{"compound": "amorphous Ta₂O₅ with 4.7 OH/nm²", "system": "reaction MoOCl4 → MoOCl3* + Cl* (with one of the surface's O pulled off it and onto the Mo), 1.27 nm² supercell", "method": "r2SCAN+rVV10", "remark": "one patch of a glass that a learned potential made; the slab has a lower form", "Bader charge on the reacting Ta atom in the transition state [e]": 3.00, "Bader charge on the reacting O atom in the transition state [e]": -1.09, "Bader charge on the reacting Mo atom in the transition state [e]": 2.55, "Bader charge on the reacting Cl atom in the transition state [e]": -0.68}